First-principles data

formula  symmetry  system  expt.  theory  remark  IP [eV]
rhombohedral CrGeTe3  No. 148  nanosheet, number of layers: 2  -  DFT (PBEsol)  -  4.90
baddeleyite-type NNbO  No. 14  (010)-oriented surface, 5.0 Å slab  -  vdW-DF-cx  -  3.17
In2Sb4Se6Te3  -  nanosheet  -  HSE06 hybrid DFT  -  5.73
monoclinic AsBi2SbSeTe5  No. 6  nanosheet, number of layers: 2  -  r2SCAN+rVV10  doubtful  5.02
α-cristobalite SiO2  P43212  (001) surface, 8.8 Å film  SiO2 (amorphous): ionisation energy 9.4 eV  r2SCAN meta-GGA  -  8.45
orthorhombic KNaTe  No. 62  (001)-oriented surface, 18.7 Å slab  -  DFT (PBE)  -  3.56
SnGe2N4  P21/m  (010) surface, 8.0 Å film  -  DFT-LDA  -  5.99
CdI2-type hafnium diselenide  -  nanosheet, number of layers: 2  -  rVV10  -  5.68
monoclinic Ag3BiIn2O6  No. 12  (010)-oriented surface, 15.3 Å slab  -  PBEsol0  -  5.98
tetragonal lanthanum vanadate  No. 141  (110)-oriented surface, 5.3 Å slab  -  r2SCAN meta-GGA  -  7.41
monoclinic Cd2Mg3Te6Zn  No. 8  (010)-oriented surface, 6.8 Å slab  -  r2SCAN meta-GGA  -  5.65
wurtzite cadmium oxide  -  (11-20)-oriented surface, 3.6 Å slab  -  DFT (PBEsol)  -  5.71
chalcopyrite ZnSiP2  I-42d  (110) surface, 17.2 Å film  -  TPSS  -  5.57
rhombohedral ClLi4P  No. 166  (11-20)-oriented surface, 4.2 Å slab  -  PBE0@PBE  -  4.75
rutile tin dioxide  No. 136  (001)-oriented surface, 4.9 Å slab  SnO2 (P42/mnm): ionisation energy 8.6 eV  DFT (PBE)  -  6.23
rhombohedral MnSe5Zn4  No. 160  (11-20)-oriented surface, 6.1 Å slab  -  DFT (PBE)  -  5.11